DFT results

Ba-122 (I4/mmm, tetragonal), (101) surface plane, top layer a half layer of Ba, then Fe / DFT-r2SCAN / tensile surface stress averaged over directions: 0.0 N/m
Y3Au3Bi4 (I-43d, cubic), Bi_i center / r2SCAN+rVV10 with HSE06 band edges (remark: further charges may be stable) / zero phonon line (hole capture at charge +2): 0.44 eV / relaxation energy (hole capture at charge +2): 0.09 eV / mean phonon energy (hole capture at charge +2): 10 meV / lower bound on the Huang Rhys factor (hole capture at charge +2): 9.6 / classical barrier to nonradiative capture (hole capture at charge +2): 0.32 eV / emission peak if radiative (hole capture at charge +2): 0.34 eV
W4Mo5 (I4/mmm, tetragonal), (100) surface plane, top layer a half layer of Mo, then W2Mo / DFT-r2SCAN / outer atoms move out from slab middle (Mo): -0.25 Å
4H-silicon carbide (P63mc, hexagonal), Mg_Si-Be_Si complex / DFT-HSE06 (remark: Be_Si–Mg_Si(-4) may not be converged) / transition level above valence band (-3/-4): 2.63 eV / transition level below conduction band (-3/-4): 0.51 eV
ordered GaSb0.125As0.875 (F-43m, cubic), C_As center, 24g site at (0.0, 0.25, 0.25) / r2SCAN with HSE06 band edges / transition level above valence band (0/-1): 0.03 eV / transition level below conduction band (0/-1): 0.88 eV
monoclinic hafnia, N_i-Nb_Hf complex / PBE0 (remark: Nb_Hf–N_i can rearrange into a lower defect; N_i can rearrange into a lower defect) / binding energy (positive if they attract) (Nb_Hf(+1) + N_i(+3) → Nb_Hf–N_i(+4)): 0.00 eV / binding energy (positive if they attract) (Nb_Hf(+1) + N_i(+2) → Nb_Hf–N_i(+3)): -0.37 eV / binding energy (positive if they attract) (Nb_Hf(+1) + N_i(+1) → Nb_Hf–N_i(+2)): 0.05 eV / binding energy (positive if they attract) (Nb_Hf(+1) + N_i(-1) → Nb_Hf–N_i(0)): 0.70 eV
Ca3AsCl3 (Pm-3m), C on As's site / r2SCAN+rVV10 with HSE06 band edges / unpaired electrons (charge +1): 2 / unpaired electrons (charge 0): 1 / unpaired electrons (charge -1): 0.00
OsSbSe (P21/c, monoclinic), S_Se center, under the most favorable growth conditions for the defect / r2SCAN with HSE06 band edges (remark: further charges may be stable) / formation energy with Fermi level in mid gap: 0.12 eV
α-vanadium(V) oxide, vanadium self-interstitial / DFT-HSE06 (remark: further charges may be stable) / zero phonon line (hole capture at charge +2): 1.88 eV / relaxation energy (hole capture at charge +2): 0.84 eV / mean phonon energy (hole capture at charge +2): 92 meV / lower bound on the Huang Rhys factor (hole capture at charge +2): 9.1 / classical barrier to nonradiative capture (hole capture at charge +2): 0.32 eV / emission peak if radiative (hole capture at charge +2): 1.04 eV
BaIr2Si2 (P21/c, monoclinic), dilute-limit Mn incorporation / DFT-r2SCAN (remark: it replaces Si; with a chemical potential of -1.85 eV for the replaced atom) / heat of solution from its element: 0.28 eV
ordered Sr0.2Ca0.8O (C2/m, monoclinic), (101) surface plane, top layer SrCa4O5, then SrCa4O5, from the bulk band edges / DFT-HSE06 / ionization energy: 4.87 eV
δ-Ni2Al3, (01-11) surface plane, top layer Al, then Ni / DFT-r2SCAN / outer atoms move out from slab middle (Al): -0.26 Å
Sr3YMg4 (P4/mmm, tetragonal), (100) surface plane, top layer a half layer of Mg, then Sr3Y / DFT-r2SCAN / work function: 3.11 eV
Ag2P2O7 (C2/m), (110) surface, ending in 2 O over Ag, from the bulk band edges / DFT-r2SCAN / electron affinity: 6.08 eV
NbIr (Pmma, orthorhombic), (100) surface plane, top layer NbIr, then NbIr / DFT-r2SCAN / tensile surface stress averaged over directions: 4.8 N/m
ordered ZnSiAs0.5P1.5 (C2, monoclinic), As_P center, Wyckoff position 4c at (0.25, 0.76, 0.27), growth conditions giving the defect its lowest formation energy / r2SCAN with HSE06 band edges / formation energy with Fermi level in mid gap: 0.04 eV
LiGaW2O8 (P2/c, monoclinic), Si_Ga center / DFT-HSE06 (remark: further charges may be stable) / transition level above valence band (+1/0): 3.91 eV / transition level below conduction band (+1/0): 0.78 eV
Y4Cu7O16 (P-1, triclinic), neutral Vac_Y center, 2i, frac. coords. 0.15 0.82 0.21, μ_Y at the Y-rich limit / DFT-r2SCAN / unrelaxed formation energy: 13.10 eV / change of net moment: 1 μB
Zr3GaC2 (P63/mmc, hexagonal), dilute-limit Ta incorporation / DFT-r2SCAN (remark: it replaces Zr; with a chemical potential of -0.92 eV for the replaced atom) / heat of solution from its element: -0.63 eV
Ba3S4I2 (C2/c, monoclinic), (001) surface plane, top layer a half layer of S, then I, S, 3 Ba, S, I and 2 S, from the bulk band edges / DFT-HSE06 / ionization energy: 6.39 eV
silicon, Te_Si-Ge_Si complex / DFT-HSE06 / transition level above valence band (+2/+1): 0.76 eV / transition level below conduction band (+2/+1): 0.39 eV / transition level above valence band (+1/0): 1.02 eV / transition level below conduction band (+1/0): 0.13 eV
NbNiTe5 (Cmcm, orthorhombic), (021) surface plane, top layer Te, then Te, Ni and Te and, on the other side, top layer Te, then NbTe / r2SCAN+rVV10 / mean surface energy: 0.41 J/m² / mean tensile surface stress averaged over directions: 0.3 N/m
InGaAlSb3 (Imm2, orthorhombic), Tm_In center, under the most favorable growth conditions for the defect / r2SCAN+rVV10 with HSE06 band edges / formation energy with Fermi level in mid gap: 1.85 eV
tetragonal palladium(II) fluoride / DFT-r2SCAN / energy above hull: 0.0 meV/atom / cohesive energy: 3.36 eV/atom / density: 5.69 g/cm³; vs measured: density = 5.76 g/cm³ (tetragonal, 298 K); PdF2 (phase not stated): cohesive energy = 3.46 eV per atom (heats of formation)